Simulation summary

Within r2SCAN with HSE06 band edges, a Ti₂AlC/InAlP₂(001) Schottky contact (remark: this method failed a lab check: a barrier's change between two contacts on one III–V crystal; this method failed a lab check: a barrier's change between two nitrides or other such compounds on Si or Ge) is found to have an electron barrier height of 0.93 eV and a hole barrier height of 1.30 eV.

CoSi(100)/PtS(101) was studied in r2SCAN+rVV10 with HSE06 band edges (remark: this method failed a lab check: a barrier's change between two metals on one substrate), where its electron barrier height equals 0.75 eV and its hole barrier height equals 0.82 eV.

an Os/Si(001) Schottky contact was studied in r2SCAN with HSE06 band edges, where its electron barrier height equals 0.58 eV and its hole barrier height equals 0.54 eV. Experimentally, Os on Si has a Schottky barrier for electrons of 0.7 eV (300 K, n-type; average where reported values spread).

a-AlN/InAs was studied in r2SCAN with hybrid band edges (remark: a learned potential made the glass; this method failed its lab check), where its conduction band offset (AlN minus InAs) equals 2.413 eV and its valence band offset (barrier for holes from InAs into AlN) equals 0.99 eV.